DFT results

* Rh5Ni [P4/mmm]: r2SCAN a 2.681 Å, cell parameter along the c axis 11.03 Å, density 12.01 g/cc, ⟨dNN⟩ 2.618 Å, min. internuclear distance 2.555 Å
* pyrite-type SiN2, titanium substitutional on silicon, 1 in every 16 substituted: HSE06 a 4.450 Å, average nearest-neighbor distance at the 6-coordinate dopant site 1.999 Å, change in average atomic volume 1.945 %
* β-Ti3Au, cobalt substitutional on gold, Co doping level: 12.5%: r2SCAN a 5.063 Å, average nearest-neighbor distance at the 12-coordinate dopant site 2.763 Å, change in average atomic volume -1.290 %
* PbMn2Br6, tellurium substitutional on bromine (next to 3 Mn) in a sheet, 1 in every 18 substituted: r2SCAN a 3.989 Å, lattice constant b 21.45 Å, geometric thickness (center to center of the outermost atoms) 3.380 Å, average nearest-neighbor distance at the 3-coordinate dopant site 2.779 Å, relative variation of the area per atom -0.260 %
* Gd3Cu3Sb4 [I-43d]: PBEsol a 9.494 Å
* CaAu2GaAl [P4/nmm]: r2SCAN a 4.346 Å, cell parameter along the c axis 10.68 Å
* MgTaRuCo [F-43m], rhodium substitutional on cobalt, 1 in every 8 substituted: r2SCAN a 6.121 Å, average nearest-neighbor distance at the 8-coordinate dopant site 2.676 Å, change in average atomic volume 0.777 %
* TiMo6Al [Pm-3]: r2SCAN a 4.989 Å
* stannite-type Cu2HgGeS4, iron substitutional on germanium, 1 in every 4 substituted: r2SCAN a 5.490 Å, cell parameter along the c axis 10.53 Å, average nearest-neighbor distance at the 4-coordinate dopant site 2.252 Å, change in average atomic volume -0.319 %
* RbNa2AcI6 [R3], strontium substitutional on actinium, 1 in every 4 substituted: r2SCAN a 8.298 Å, cell parameter along the c axis 22.91 Å, average nearest-neighbor distance at the 6-coordinate dopant site 3.312 Å, change in average atomic volume -0.607 %
* La3Pt4 [R-3], calcium substitutional on lanthanum, 1 in every 12 substituted: r2SCAN a 13.91 Å, cell parameter along the c axis 5.813 Å, average nearest-neighbor distance at the 10-coordinate dopant site 3.174 Å, change in average atomic volume -0.820 %
* Tl2ZrCl4Br2 [C2/m]: HSE06 a 13.33 Å, lattice constant b 7.245 Å, cell parameter along the c axis 7.622 Å, density 4.510 g/cc, ⟨dNN⟩ 2.697 Å, lattice parameter β (conventional cell) 126.7 deg
* LiSrBi [P4/nmm]: PBEsol a 4.786 Å, cell parameter along the c axis 7.461 Å, density 5.898 g/cc, ⟨dNN⟩ 3.071 Å, min. internuclear distance 2.918 Å
* Ba2CuO3 [Immm], bismuth substitutional on copper, 1 in every 5 substituted: r2SCAN a 3.779 Å, lattice constant b 4.324 Å, cell parameter along the c axis 13.07 Å, average nearest-neighbor distance at the 4-coordinate dopant site 2.201 Å, change in average atomic volume 4.580 %
* MnP-type palladium monosilicide, cadmium substitutional on palladium, 1 in every 16 substituted: r2SCAN a 5.611 Å, lattice constant b 3.459 Å, cell parameter along the c axis 6.189 Å, average nearest-neighbor distance at the 10-coordinate dopant site 2.757 Å, change in average atomic volume 1.742 %
* VO3 [C2/m]: r2SCAN+D3(BJ) a 11.61 Å, lattice constant b 3.590 Å, cell parameter along the c axis 10.62 Å, lattice parameter β (conventional cell) 93.91 deg
* Pd2GaS3 [Cm]: r2SCAN a 6.460 Å, lattice constant b 11.34 Å, cell parameter along the c axis 6.632 Å, density 5.444 g/cc, ⟨dNN⟩ 2.275 Å, lattice parameter β (conventional cell) 108.0 deg
* Cd9Hg6Te2Se13 [Cm], far pair: HSE06 a 14.56 Å, lattice constant b 13.19 Å, cell parameter along the c axis 10.75 Å, closest separation of the Te atom pair 6.185 Å
* La4SbTe7 [P-4m2], selenium substitutional on tellurium (site 2 of 5), 1 in every 14 substituted: r2SCAN a 4.501 Å, cell parameter along the c axis 18.80 Å, average nearest-neighbor distance at the 8-coordinate dopant site 3.256 Å, change in average atomic volume -1.230 %
* ordered Sn0.125Ge0.625Si0.25 [P3m1], arsenic substitutional on silicon (site 3 of 4), As doping level: 25%: PBEsol a 4.077 Å, cell parameter along the c axis 26.43 Å, average nearest-neighbor distance at the 4-coordinate dopant site 2.467 Å, change in average atomic volume 1.912 %
* MoMnInC [P-3m1], V substituting for Mn, 1 in 8: r2SCAN a 3.073 Å, cell parameter along the c axis 13.64 Å, average nearest-neighbor distance at the 3-coordinate dopant site 1.996 Å, change in average atomic volume 1.475 %
* Co2AlSi [Fm-3m], arsenic substitutional on silicon, 1 in every 8 substituted: r2SCAN a 5.589 Å, average nearest-neighbor distance at the 8-coordinate dopant site 2.429 Å, change in average atomic volume 1.050 %
* ScZrN2 [P4/mmm], molybdenum substitutional on scandium, 1 in every 8 substituted: r2SCAN a 3.206 Å, cell parameter along the c axis 4.515 Å, average nearest-neighbor distance at the 6-coordinate dopant site 2.310 Å, change in average atomic volume -0.779 %
* ordered Ge3.5Si2.5C [R3m], phosphorus substitutional on germanium (site 7 of 7), P doping level: 4.76%: r2SCAN a 3.739 Å, cell parameter along the c axis 64.35 Å, average distance from the dopant site to its nearest neighbor 1.855 Å, change in average atomic volume -0.537 %